At the HSE06-D3(BJ)//r²SCAN+rVV10 level, the reaction O-W(NtBu)2(NMe2)* + H2O2 → O-W(NtBu)2(OOH)* + HNMe2 (co-reactant's ligand exchange; following O-H* + W(NtBu)2(NMe2)2 → O-W(NtBu)2(NMe2)* + HNMe2; the grafted W is bonded to one O of the surface) on α-cristobalite SiO$_2$(101) slab with 4.9 single Si–OH groups per square nanometer of surface (A$_{cell}$ = 1.63 nm²) shows a slab LUMO energy relative to vacuum after the reaction step (any gaseous product removed) of -1.61 eV.